Computed values

## PdAu2Sn4 (space group C2/m), (110) surface, 11.7 Å film
r²SCAN results
work function: 4.37 eV

## ZrSc2N3 (space group Immm, #71), (001) face, 19.1 Å thick layer
MS-B86bl results
work function: 1.79 eV

## Al2ZnAu2La (space group P-3m1, #164), (11-20) face, 6.6 Å thick layer
r2SCAN+SOC results
work function: 4.06 eV

## Cu2Ti3 (space group I4/mmm, #139), (110) face, 6.5 Å thick layer
DFT-LDA results
work function: 4.43 eV

## SnBa3N (space group P6_3/mmc, #194), (11-20) face, 15.1 Å thick layer
vdW-DF3-opt2 results
work function: 2.60 eV

## hexagonal Fe3Ge, (10-10) face, 13.1 Å thick layer
HSE results
remark: doubtful
work function: 4.59 eV

## CuY2Ca (space group P4/mmm, #123), (110) face, 12.4 Å thick layer
HSE results
work function: 3.00 eV

## ZnPtSr2 (space group Amm2, #38), (010) face, 4.4 Å thick layer
r²SCAN results
work function: 2.46 eV